At the r2SCAN+U level, CoFe(PO4)2 in P21/m shows a separation of the two highest valence bands in the VBM spin channel of 0.01 eV.